LDA predicts that a cobalt-for-titanium substitution in O3-NaTiO2 (site fraction 1/7) (remark: doubtful: it includes the strain energy of another functional's geometry) has a substitution energy E_sub of 4.04 eV. PBE predicts that a gallium-for-aluminum substitution in B2 NiAl (site fraction 1/16) (remark: doubtful: it includes the strain energy of another functional's geometry) has a substitution energy E_sub of 0.63 eV. PET-OMat-S+D3(BJ) (machine-learned potential) gives a niobium-for-tungsten substitution (site 2 of 3) in ordered W0.75Mo0.25S2 [Pmm2, No. 25] (site fraction 1/6) a substitution energy E_sub of -0.79 eV. vdW-DF-C09 gives Sb substituting for Te (site 8 of 8) in WMo2SnTe8 [Pm] (1 in 16) (remark: doubtful: it includes the strain energy of another functional's geometry) a substitution energy E_sub of 0.56 eV.